Calculated properties

| Compound | Space group | System | Method | Remark | Voronoi spin population of the atom [electrons] |
|---|---|---|---|---|---|
| polar orthorhombic HfO2 | No. 29 | F_O-Zr_Hf, charge 0, spin 1/2, on the O site with 3 Hf at a mean 2.10 Å, about C1 symmetry, nucleus: Hf with 7 O at 2.04 to 2.26 Å, 3.48 Å from the atom with the most spin | r2SCAN on HSE06 geometries | the electron may be partly the host's own | 0.008 |